DFT results

[r2SCAN meta-GGA] Fe2Sb (P4/nmm): principal component of the electric field gradient at the antimony site = -6.94 ×10²¹ V/m², asymmetry parameter of the electric field gradient at Sb = 0.00, size of the Sb NMR quadrupolar coupling C_Q = 91.1 MHz, maximum antimony nuclear quadrupole resonance (NQR) frequency = 27.3 MHz
[r2SCAN+rVV10] Ga4MnHgSe8 (C2): principal component of the electric field gradient at the manganese site = 1.56 ×10²¹ V/m², asymmetry parameter of the electric field gradient at Mn = 0.08, size of the Mn NMR quadrupolar coupling C_Q = 12.5 MHz, maximum manganese nuclear quadrupole resonance (NQR) frequency = 3.74 MHz
[r2SCAN meta-GGA] CeZnSn (P63/mmc): principal component of the electric field gradient at the zinc site = 1.65 ×10²¹ V/m², asymmetry parameter of the electric field gradient at Zn = 0.01, size of the Zn NMR quadrupolar coupling C_Q = 4.87 MHz, maximum zinc nuclear quadrupole resonance (NQR) frequency = 1.46 MHz, principal component of the electric field gradient at the tin site = -6.92 ×10²¹ V/m², asymmetry parameter of the electric field gradient at Sn = 0.00
[r2SCAN+rVV10] NH4CsI2 (I41/amd): principal component of the electric field gradient at the iodine site = 6.04 ×10²¹ V/m², asymmetry parameter of the electric field gradient at I = 0.76, size of the I NMR quadrupolar coupling C_Q = 101 MHz, maximum iodine nuclear quadrupole resonance (NQR) frequency = 27.7 MHz
[r2SCAN+rVV10] CeKSiS4 (P2_1/m): principal component of the electric field gradient at the potassium site = 0.83 ×10²¹ V/m², asymmetry parameter of the electric field gradient at K = 0.43, size of the K NMR quadrupolar coupling C_Q = 1.21 MHz, maximum potassium nuclear quadrupole resonance (NQR) frequency = 0.623 MHz, principal component of the electric field gradient at the silicon site = -1.08 ×10²¹ V/m², asymmetry parameter of the electric field gradient at Si = 0.54
[r2SCAN+rVV10] Rb3Ge2Cl7 (I4/mmm): principal component of the electric field gradient at the germanium site = -0.064 ×10²¹ V/m², asymmetry parameter of the electric field gradient at Ge = 0.00, size of the Ge NMR quadrupolar coupling C_Q = 0.303 MHz, maximum germanium nuclear quadrupole resonance (NQR) frequency = 0.051 MHz
[r2SCAN meta-GGA] PZT 75/25 (Cm): principal component of the electric field gradient at the titanium site = 3.98 ×10²¹ V/m², asymmetry parameter of the electric field gradient at Ti = 0.27, size of the Ti NMR quadrupolar coupling C_Q = 23.7 MHz, maximum titanium nuclear quadrupole resonance (NQR) frequency = 5.05 MHz
[r2SCAN meta-GGA] Hg2SnF8 (C2/m): principal component of the electric field gradient at the tin site = -3.67 ×10²¹ V/m², asymmetry parameter of the electric field gradient at Sn = 0.09